According to GFN1-xTB (tight binding), GeSi5 (P3m1) (at 1.5 GPa) has a calculated energy gap of 0.44 eV.

At the r2SCAN level, tetragonal Ti2Ge (P4/nmm) shows a basal-plane ρ_e-ph at room temperature of 31.63 μΩ·cm, a phonon-limited resistivity along the c axis at room temperature of 106.6 μΩ·cm, a λ_ep of 0.483 and an electron mean free path at room temperature of 3.257 nm.